Computed values

hydroxylated hexagonal La2O3(0001) surface with 10.0 OH/nm², reaction O-H* + AlMe3 → O-AlMe2* + CH4 (first ligand exchange), 1.20 nm² surface cell | r²SCAN+rVV10 | Bader charge of the reacting O atom at the transition state -1.46 e | Bader charge of the reacting H atom at the transition state 0.55 e | Bader charge of the reacting Al atom at the transition state 2.46 e | Bader charge of the reacting C atom at the transition state -0.54 e
α-cristobalite SiO2(101) with 4.9 single silanols per nm², reaction Ga-O-H* + Zr(NMe2)4 → Ga-O-Zr(NMe2)3* + HNMe2 (next cycle's ligand exchange; following O-H* + GaMe3 → O-GaMe2* + CH4 and then O-GaMe2* + H2O → O-GaMe(OH)* + CH4 and then O-GaMe(OH)* + H2O → O-Ga(OH)2* + CH4; the grafted Ga is bonded to one O and one OH of the surface), 1.63 nm² cell | r²SCAN+rVV10 (remark: other bonds change too; the starting surface has a lower form; charges from the smooth valence density) | Bader charge on the reacting O atom in the transition state -1.33 e | Bader charge on the reacting H atom in the transition state 0.61 e | Bader charge on the reacting Zr atom in the transition state 2.39 e | Bader charge on the reacting N atom in the transition state -1.29 e